{"formula": "Nb2Mo3O13Cl2", "sg": "Pm", "xc": "HSE", "calculated direct band gap [eV]": 2.97}
{"formula": "EuAl2Ge2", "sg": "P-3m1", "xc": "r2SCAN+rVV10", "density ρ [g cm⁻³]": 5.33, "decomposition energy ΔEd (compound minus competing phases) [meV per atom]": -85, "atomisation energy per atom [eV per atom]": 4.12, "Fermi-level density of states [per eV per atom]": 0.28}
{"formula": "Te5O12F6", "sg": "P-3", "xc": "r2SCAN+rVV10", "ΔHf [eV per atom]": -1.4}
{"formula": "Cu3CdGaS4", "sg": "Fmm2", "xc": "r²SCAN", "magnetization M [μ_B/atom]": 0.0}
{"formula": "rock-salt YbSe(100) surface", "xc": "r2SCAN+rVV10", "work function Φ [eV]": 2.6}
{"formula": "ZnBeO2", "sg": "Pna2_1", "xc": "r²SCAN", "average volume per atom [Å^3/atom]": 9}
{"formula": "Ba3Ta5N10", "sg": "Cm", "case": "(010) surface", "xc": "GGA-PBE", "remark": "perhaps lowered by a distortion", "surface energy per unit area [J m⁻²]": 1.0}
{"formula": "YBC3", "sg": "Pmm2", "case": "no spin", "xc": "r2SCAN+rVV10", "density ρ [g cm⁻³]": 4.60, "atomisation energy per atom [eV per atom]": 6.88, "Fermi-level density of states [per eV per atom]": 0.201}
{"formula": "H|Ge2|Br at +0.18% strain with 21×10¹² electrons per cm²", "xc": "r²SCAN", "Stark-effect gap shift ΔEg [meV]": -47, "applied gate voltage [V]": 2.81, "capacitance-equivalent thickness t_CET [nm]": 1.88}
{"formula": "InHf2SbO8", "sg": "C2/m", "xc": "HSE", "calculated band gap [eV]": 4.2}
{"formula": "RbI7", "sg": "Pc", "xc": "r2SCAN+rVV10", "density ρ [g cm⁻³]": 4.49, "atomisation energy per atom [eV per atom]": 1.80}
{"formula": "SrNiF6", "sg": "R-3m", "xc": "r²SCAN", "calculated direct band gap [eV]": 2.15}
{"formula": "CsSb4O6Cl", "sg": "P6/mmm", "xc": "vdW-DF3-opt2", "magnetization M [μ_B/atom]": 0.0}
{"formula": "YCoC2", "sg": "Amm2", "xc": "r²SCAN", "magnetization M [μ_B/atom]": 0.0}
{"formula": "ErAlB4", "sg": "Cmmm", "xc": "r²SCAN", "remark": "4f moments left out", "magnetization M [μ_B/atom]": 0.0}
{"formula": "Pd4Sb", "sg": "I4/m", "xc": "r²SCAN", "average volume per atom [Å^3/atom]": 16}